First-principles data

When AuIn$_{2}$ in I4/mcm is calculated with hybrid DFT (HSE06) (remark: doubtful: differences from other cells or methods may come from unequal k-meshes, smearings or other settings; without LO-TO splitting), the top zone-centre optical mode is 145 1/cm. When Mg$_{2}$Cd$_{4}$S$_{5}$Se in Pmm2 is calculated with DFT-PBEsol (remark: without LO-TO splitting), the top zone-centre optical mode is 310 1/cm. When ordered Sr$_{2}$Ge$_{0.5}$Sn$_{0.5}$ in R$\bar{3}$m is calculated with PET-OMAD-S (machine-learned potential) (remark: without LO-TO splitting), the top zone-centre optical mode is 123 1/cm. We ran HISS on FeGa in Pm$\bar{3}$m (remark: doubtful: the run may have ended in a false, metastable or unconverged electronic or spin state; without LO-TO splitting) and found that its top zone-centre optical mode is 213 1/cm.